Simulation summary

| formula | symmetry | case | theory | remark | result |
|---|---|---|---|---|---|
| hydroxylated monoclinic ZrO₂(-111) surface (4.5 bridging OH/nm²) | - | C atom (bonded to 2 H and 2 C) of intact adsorbed (3-aminopropyl)triethoxysilane, coverage 0.75 × 10¹⁴ cm⁻² | r2SCAN on r2SCAN+rVV10 geometries | a bond of the surface opens | Bader charge of C (ground state) 0.04 e; Bader charge of C (with the core hole, counting its charge) -1.06 e; adsorbate's gain of Bader electrons with the core hole (which overstates the charge transfer) 0.11 |
| sinoite (disilicon dinitride oxide) | - | F_O-B_Si complex, charge -1, spin 1/2, about C1 symmetry, nucleus: O with 2 Si at 1.61 to 1.63 Å, 4.08 Å from the atom with the most spin | r2SCAN on HSE06 geometries | this charge is never the stable one; in a test radical the isotropic part was over 25% off the all-electron value | isotropic ¹⁷O hyperfine coupling a -13.6 MHz; axial ¹⁷O hyperfine coupling b (A∥ = a + 2b) -0.71 MHz |
| polar orthorhombic (Pca21) ZrO2 with Sn on 6.25% of the cation sites | - | (111) film at 0% biaxial strain, one quasi-random Zr30Sn2O64 cell, uniform polarization reversal with the polar and spacer layers swapping roles | LDA | not checked against measurements | switching barrier 36.8 meV per formula unit; energy of the reversed state relative to the start, with the dopants left in place 0.0 meV per formula unit; spontaneous polarization (half the charge switched along c) 55.1 μC/cm² |
| silicon-I | - | Bi_Si defect, charge 0, spin 1/2, about Td symmetry, nucleus: Si with 4 Si at 2.36 Å, 3.86 Å from the atom with the most spin, mean of 12 alike | HSE06 | the cell is far too small for this state; the isotropic part lacks core polarization | principal ²⁹Si hyperfine value (smallest in size) 0.30 MHz; principal ²⁹Si hyperfine value (middle in size) 0.36 MHz; principal ²⁹Si hyperfine value (largest in size) -1.43 MHz |
| the reaction H2* → 2 H* on Ir(211) precovered with 1.8 CH2CHCH2 per nm² | - | 1.09 nm² cell | r2SCAN+rVV10//rev-vdW-DF2 | the same calculation in rev-vdW-DF2 missed its lab check on clean surfaces' barriers; it may split as it lands; the saddle is mainly another motion than the bond's breaking | activation barrier from the adsorbed reactant 0.15 eV |
| IGZO (InGaZnO₄) | P2/m, no. 10 | Si_Ga-Li_Zn complex, ordered cation arrangement, net magnetization 1 μB (q = +1), 0 μB (q = 0) | HISS | such values missed their lab check | effective phonon energy (charge +1, along the +1/0 configuration coordinate) 27 meV; relaxation energy (charge 0, from the geometry of charge +1) 1.59 eV; Huang Rhys factor (charge 0, from the geometry of charge +1) 46; effective phonon energy (charge 0, along the +1/0 configuration coordinate) 31 meV; emission width at 0 K (electron capture at charge +1) 0.49 eV |
| Ga₂O₃ (amorphous) | - | Ga atom (bonded to 4 O; 3.96 Å from the defect) at an O vacancy (charge +2; the missing O was bonded to 3 Ga; nearest metals Ga at 2.2 Å, Ga at 2.5 Å, Ga at 2.5 Å, Ga at 3.0 Å and Ga at 3.6 Å) | HSE06 on r2SCAN geometries | such values missed their lab check; a learned potential made the glass; the sign means little, as η is near 1 | quadrupole coupling C_Q of ⁷¹Ga 19.4 MHz |
| anatase titanium dioxide | - | Cu_Ti defect, N↑ − N↓ equivalent to 5 μB at q = +2 and 4 μB at q = +1 | HISS | the same atoms are lower as another defect; a lower electronic state was found; such values missed their lab check | emission width at 0 K (electron capture at charge +2) 0.49 eV |
| sublimation Mg2(hmds)2(C4H9)2(s) → Mg2(hmds)2(C4H9)2(g) (C4H9 has SMILES [CH2-]CCC) | - | molecular solid, C2/c, 2 f.u. per primitive cell | r2SCAN-D4//rev-vdW-DF2 | the same calculation in rev-vdW-DF2 missed its lab check on differences between like compounds | static sublimation energy (no vibrations) 131.9 kJ/mol; sublimation enthalpy at 298 K (estimated as the static energy minus 2RT) 126.9 kJ/mol; D4 dispersion part of the static sublimation energy 97.0 kJ/mol |
| HZO (HfZrO₄) | Pc, no. 7 | V_Hf-Ta_Hf complex, polar orthorhombic phase, Hf and Zr in alternate (001) planes, charge -3, atom: O with 1 Ta at 1.97 Å and 2 Zr at 2.10 to 2.23 Å, 2.0 Å from the defect | r2SCAN ΔSCF | such values missed their lab check | core-level O 1s binding-energy shift (relative to the same site in the perfect crystal) -0.84 eV; core-level O 1s binding-energy shift (relative to the mean over O's sites in the perfect crystal) -0.61 eV; initial-state part of the O 1s shift (relative to the same site in the perfect crystal) -0.69 eV; final-state (screening) part of the O 1s shift (relative to the same site in the perfect crystal) -0.15 eV |
| interstitial O atom in the vicinity of the a-HfO₂/a-Al₂O₃ interface | - | within the a-Al₂O₃ film, 0.3 Å away from interface no. 2, (2 Al, 1 Hf)-coordinated at net charge 0, (2 Al, 1 Hf)-coordinated at net charge -2 | TASK | one site in one model; a metastable level in HSE06; includes a wider rearrangement of the stack; the defect moves or rebonds away from this site; not converged with the cell's size; the same calculation in HSE06 missed its lab check | transition level above valence band of amorphous HfO2 (-1/-2) 0.84 eV |
| the reaction N2* → 2 N* on Al/Ru-terminated RuAl(110) | - | - | optB88-vdW//rev-vdW-DF2 | not checked against measurements | reaction energy (each species adsorbed separately) -0.81 eV |
| hexagonal lanthanum oxide | P-3m1, no. 164 | C_O defect, N↑ − N↓ equivalent to 1 μB at q = -1 and 0 μB at q = -2 | DD-r2SCAN | the host also self-traps holes; such values missed their lab check | emission width at 0 K (hole capture at charge -2) 0.42 eV |
| reaction Ru(EtCp)2* → Ru(cyclo[C(CH2CH3)CCHCHCH])(EtCp)* + H* on Ru(10-15) precovered with 1.2 (EtCp) per nm² | - | slab cell with a surface area of 1.69 nm² | r2SCAN+rVV10//rev-vdW-DF2 | the same calculation in rev-vdW-DF2 missed its lab check on clean surfaces' barriers; an adsorbate's ring lies on the surface, and has nearly left its metal; an adsorbed state may be short-lived | activation barrier from the adsorbed reactant 0.48 eV |
| Nb substituting for one Si atom at a depth of 1.4 Å in Si-terminated RhSi(011) (MnP structure) | - | unit cell with b < a < c | BEEF-vdW on rescaled rev-vdW-DF2 geometries | the same calculation in rev-vdW-DF2 missed its lab check on pure metals; a whole plane shifted sideways, so it may depend on the slab's size | substitution energy (Nb taken from solid Nb, Si returned to solid Si) 2.10 eV |
| hydroxyl-covered MgO(111) with a starting bridging OH coverage of 13.1 nm⁻², after ligand exchange of 6.6 OH per nm² for Br | - | reaction OH(surface) + HBr(g) → Br(surface) + H2O(g), 0.92 nm² slab cell | RPBE//r2SCAN+rVV10 | not checked against measurements; a rebuilt layer, which a real surface needn't reach | mean reaction energy (from zero up to this coverage) 0.20 eV; mean reaction energy (from 3.3 per nm² up to this coverage) 0.35 eV |